First-principles data

DD-PBE0 on HSE06 geometries gives Ir substituting for Al in sapphire (aluminum oxide) (charge -3, spin 1/2, about C1 symmetry, nucleus: Al with 6 O at 1.89 to 2.08 Å, 2.56 Å from the atom with the most spin) (remark: this charge is never the stable one) a ²⁷Al nuclear quadrupole coupling constant (NQCC) of 3.78 MHz and an atomic spin population (Voronoi partitioning) of 0.036 electrons.
HSE06 predicts that Ge substituting for Al neighboring C substituting for N in w-aluminum nitride (charge -1, spin 1/2, about Cs symmetry, nucleus: Al with 4 N at 1.86 to 1.92 Å, 3.15 Å from the atom with the most spin) (remark: this charge is never the stable one) has a ²⁷Al nuclear quadrupole coupling constant (NQCC) of 4.78 MHz, an electric field gradient asymmetry parameter of 0.40, an atomic spin population (Voronoi partitioning) of 0.013 electrons, a site-projected net spin of s character (PAW sphere) of 0.002 electrons, an integrated p spin density inside the atomic PAW sphere of 0.003 electrons and a d-projected spin magnetization within the atom's PAW sphere of 0.002 electrons.
PBEsol on HSE06 geometries gives Cd substituting for Ga neighboring Al substituting for Ga in wurtzite gallium nitride (P63mc) (charge 0, spin 1/2, about Cs symmetry, nucleus: Al with 4 N at 1.85 to 1.91 Å, part of the defect, 3.38 Å from the atom with the most spin) a ²⁷Al nuclear quadrupole coupling constant (NQCC) of -2.98 MHz and an atomic spin population (Voronoi partitioning) of 0.001 electrons.